compound, space group, system, experiment, theory, result
Yb₂InGe₂, P4/mbm, -, -, "PBEsol, quasi-harmonic to first order", "PBEsol coefficient of linear thermal expansion (CLTE) at 300 K, averaged over the three axes 18.0 10⁻⁶/K; GGA-PBEsol mean Grüneisen coefficient at 300 K 1.76; PBEsol thermal pressure coefficient at 300 K 3.33 MPa/K"
CaMgAsI, P3m1, -, -, HSE06+D3, theoretical bandgap energy 2.71 eV
ZrSnS2, P63/mmc, -, -, DFT (PBEsol), net magnetization 0.00 μB/atom
TaRhGe, Pnma, -, -, r2SCAN meta-GGA, density 12.95 g cm⁻³; formation energy ΔEcp relative to the most competing phases 31 meV atom⁻¹; cohesive energy (E_coh) 6.32 eV/atom; DOS(EF) 0.17 per eV per atom
K₂HgSn, Cmcm, -, -, r2SCAN+rVV10, density 4.53 g cm⁻³; formation energy ΔEcp relative to the most competing phases -10 meV atom⁻¹; cohesive energy (E_coh) 1.83 eV/atom
diindium trisulfide, P3̄m1, -, -, r2SCAN meta-GGA, electron effective mass for density of states calculations 0.20 mₑ; m*e along the lightest axis 0.21 mₑ; effective electron mass mn* in the direction of largest mass 0.23 mₑ; vertical energy gap from the conduction band edge to the next band up 0.91 eV; hole density-of-states effective mass (r2SCAN) 9.83 mₑ; mh* along the lightest direction 2.41 mₑ
Zn₃Mo₄S₈Cl₆, P312, -, -, HSE06 hybrid DFT, theoretical Eg (direct) 2.28 eV
GeS2, I-42d, -, GeS2 (phase not stated): formation enthalpy -125.4 kJ/mol (298 K), r2SCAN meta-GGA, formation energy from the elements -0.40 eV/atom
LaBr, P63/mmc, -, -, DFT (PBEsol), electron-phonon resistivity at 300 K 19.1 uOhm cm
In3I2Br, P-3m1, -, -, r2SCAN+rVV10, density 4.86 g cm⁻³; formation energy ΔEcp relative to the most competing phases 66 meV atom⁻¹; cohesive energy (E_coh) 2.58 eV/atom
thorium(IV) oxide, P3̄m1, -, -, HSE06 hybrid DFT, net magnetization 0.00 μB/atom
CsBrF₂, P4/mmm, -, -, HSE06 hybrid DFT, low-frequency dielectric constant 10.3
NdZnPO, R-3m, "temperature: 600, doping: 20", -, scattering in proportion to the density of states in r2SCAN with spin-orbit coupling, Seebeck coefficient at 600 K and an electron concentration of 10²⁰ cm⁻³ with a scattering rate proportional to the density of states -257 uV/K; thermoelectric power for 10²⁰ holes/cm³ at 600 K in the DOS scattering model 175 uV/K
GaMoO₄, C2/m, -, -, r2SCAN+D4, net magnetization 0.00 μB/atom
Ga(NH₃)₂Cl₃, C2/m, -, -, the Bethe-Salpeter equation (on r2SCAN's bands), total oscillator strength of the lowest bright exciton 0.59 per nm³; singlet–triplet energy gap ΔEST 302.4 meV; first bright exciton's oscillator strength in its most strongly absorbed polarisation 1.8 per nm³; S1 exciton binding energy (BSE) 1.002 eV; energy separation from S1 to the first bright excitonic state 0.000 meV
ThTaN₃, Pnma, -, -, r2SCAN+rVV10, me* 0.38 mₑ
SrZnSiTe₄, I222, -, -, r2SCAN+rVV10, density 5.11 g cm⁻³; formation energy ΔEcp relative to the most competing phases 17 meV atom⁻¹; cohesive energy (E_coh) 3.39 eV/atom
TlPbTe₂Cl₂, P4mm, -, -, "r2SCAN+rVV10, for its lowest face", specific surface energy 0.24 J m⁻²; work function Φ 4.26 eV
Ho₃Ru₂Ge₃, Cmcm, -, -, "r2SCAN+rVV10, from the Fermi surface", ⟨ħω_p⟩ 2.21 eV
KP₃S₂, P2₁/m, -, -, r2SCAN meta-GGA, mean atomic volume 25.8 Å³ per atom
Cs₂NaTlF₆, Fm3̄m, -, -, r2SCAN meta-GGA, mean atomic volume 18.2 Å³ per atom
AgAu₂Br₃, Cmme, -, -, r2SCAN meta-GGA, highest hole effective mass in any crystal direction 0.82 mₑ; vertical energy spacing from the valence band edge to the next band below 0.47 eV; minimum interband spacing to the next-higher band over near-edge electron states 0.88 eV; minimum energy spacing between the highest and second-highest valence bands near the band edge 0.37 eV; average in-plane hole effective mass (r2SCAN) 0.50 mₑ
BaIn₂P₂, P6₃/mmc, temperature: 300, -, r2SCAN meta-GGA, r2SCAN BTE mean free path Λ50 at 50% thermal conductivity accumulation at 300 K 51.0 nm
Li2CN2, I4/mmm, -, -, r2SCAN meta-GGA, high-frequency dielectric constant ε∞ 2.64